DFT results

formula & space group & case & theory & remark & result \\
\hline
amorphous InGaZnO4 of low density (5.53 g/cm³) & - & In atom (neighbours O at 2.12, 2.14, 2.15 and 2.37 Å; nearest metal Zn at 3.15 Å; 3.22 Å from the defect) with the most spin in its sphere at an O vacancy holding one H (charge 0; as H on metal; the missing O was bonded to 1 In, 1 Ga and 1 Zn; nearest metals Zn at 1.8 Å, In at 2.4 Å, Ga at 2.8 Å, In at 3.2 Å and Zn at 3.4 Å) & LAK on r2SCAN geometries & a learned potential made the glass; it may ionize in a larger cell; this form is never the stable one in HSE06 & net s spin on the atom (in its PAW sphere) 0.185 electrons; net p spin on the atom (in its PAW sphere) 0.077 electrons; net d spin on the atom (in its PAW sphere) -0.002 electrons \\
amorphous Si3N4 with 4.3 NH2 and 4.3 NH per nm², carrying the product of Mo(CO)6 → Mo(CO)5* + CO & - & reaction Mo(CO)5* + H2 → Mo(CO)4(H2)* + CO, 1.16 nm² supercell, gas pressure 10 Pa & transition-state theory on rev-vdW-DF2//r2SCAN+rVV10 & not checked against measurements; its edge-sharing tetrahedra may be unusually reactive; one patch of a glass that a learned potential made; the ligand could probably leave far faster unaided; the slab has a lower form & log10 of the rate constant of the reaction from the adsorbed state in s⁻¹ (250 °C) -0.3 \\
fluorine-terminated Si(111) surface & - & reaction H2(g) + F* → H* + HF(g) (exchange with a surface group; the two bonds swap partners) at a surface Si atom, 1.15 nm² simulation cell & rev-vdW-DF2//r2SCAN+rVV10 & not checked against measurements & adsorption energy before reaction (negative if bound) -0.04 eV; reaction energy (from the separated reactants to the separated products) 0.88 eV; reaction energy (from the separated reactants to the adsorbed products, before desorption) 0.70 eV; desorption energy of the gaseous product 0.17 eV \\
alpha-Al2O3 & R-3c & interstitial O next to interstitial O, charge +1, spin 1/2, about C1 symmetry, nucleus: Al with 6 O at 1.77 to 2.16 Å, 2.85 Å from the atom with the most spin & r2SCAN on HSE06 geometries & the isotropic part lacks core polarization & isotropic ²⁷Al hyperfine coupling a -5.40 MHz; axial ²⁷Al hyperfine coupling b (A∥ = a + 2b) 0.87 MHz \\
4H-SiC & P6$_3$mc, #186 & Si-site Fe, 4H polytype, hexagonal silicon site, q = -1, 5 unpaired spins, without phonon-carrier scattering, defect density 1e20 cm⁻³, orientation-averaged & HSE06 (partly with r2SCAN force constants) + T-matrix and Boltzmann transport & the same calculation in r2SCAN missed its lab check on dopants that give free carriers; the defect's scattering is probably a little low; leaves out scattering by the defect's spin or reorientation & lattice thermal conductivity at 300 K (with only the defect's force-constant change) 344 W/(m K) \\
EtCOOH adsorbed on amorphous SiO2 with 4.1 F per nm² & - & molecular adsorbate, areal density 0.69 nm⁻² & r2SCAN+rVV10 & one small patch, and a learned potential made the glass; the surface is metastable, as it has a lower form & deformation energy of the surface 0.09 eV; deformation energy of the adsorbate 0.03 eV; interaction energy of the deformed adsorbate and surface -0.85 eV; nonlocal dispersion term of the adsorption energy -0.46 eV \\
amorphous HfO2 with 6.7 OH per nm² & - & reaction O-[C6H11]* + Hf(NMe2)4 → O-Hf(NMe2)3* + [C6H11]NMe2 (Hf(NMe2)4 = tetrakis(dimethylamido)hafnium) at a full inhibitor layer of 3-hexyne (bound by hexyne + H* → C6H11*; 2.5 per nm²), less one molecule per cell,, 1.19 nm² cell & r2SCAN+rVV10 & not checked against measurements; one patch of a glass that a learned potential made; the separated products may be too high & reaction energy (from the separated reactants to the separated products) -1.07 eV \\
polar orthorhombic (Pca21) HfO$_2$ with Mg on 3.12% of the cation sites and compensating vacancies on 1.56% of the O sites & - & (001) epitaxial film, biaxial strain of -2%, alloy modelled by one Hf$_{31}$MgO$_{63}$ SQS, spatially uniform switching via a tetragonal structure & r2SCAN+rVV10 & not checked against measurements & switching barrier 70.8 meV per formula unit; energy of the reversed state relative to the start, with the dopants left in place 11.8 meV per formula unit; spontaneous polarization (half the charge switched along c) 56.0 μC/cm² \\
neutral S atom interacting with a neutral La atom in vacuum & - & lowest-energy state found, μ > 0 for La(δ+) polarity & scalar-relativistic r2SCAN & - & dipole moment (0.25 Å apart) 0.56 D; dipole moment (0.3 Å apart) 1.25 D; dipole moment (0.35 Å apart) -5.02 D; dipole moment (0.4 Å apart) -3.16 D; dipole moment (0.45 Å apart) -4.37 D; dipole moment (0.5 Å apart) -3.31 D \\
hydroxylated (0001) slab of wurtzite ZnO (bridging OH: 5.6 nm⁻²) & - & O atom (in HOZn; bonded to H and Zn, and to Zn of the surface; accepting an H bond from O) of the adsorbed product of the step O-ZnEt* + H2O → O-Zn(OH)* + C2H6 (earlier: ZnEt2 binds at O-H and loses Et as C2H6), at a coverage of 0.92/nm² & r2SCAN on r2SCAN+rVV10 geometries & the slab has an unscreened polarization field; the product may have lower forms & Bader charge of O (ground state) -1.27 e; Bader charge of O (with the core hole, counting its charge) -0.81 e; adsorbate's gain of Bader electrons with the core hole (which overstates the charge transfer) 0.33 \\
the gas-phase dissociation GeCl2(NEtMe)⁺ → GeCl2⁺ + NEtMe & - & - & ωB97M-V//ωB97X-D3(BJ) & not checked against measurements; the ion is at best metastable & dissociation energy at 0 K 3.96 eV \\
SOCl$_2$-adsorbed hydroxylated m-ZrO$_2$ ($\bar{1}$11) surface, 4.5 bridging OH groups/nm² & - & molecular adsorbate, areal density 0.75 nm⁻² & r2SCAN+rVV10 & at best metastable, as a reacted form is lower in r2SCAN+rVV10 & net Bader charge on the adsorbate -0.11 e; vacuum level shift on adsorption 0.16 eV \\